According to r2SCAN+D3(BJ), a sheet of SnZnS2 in Cm (3 layers) has an energy of cleavage of 0.45 J/m2.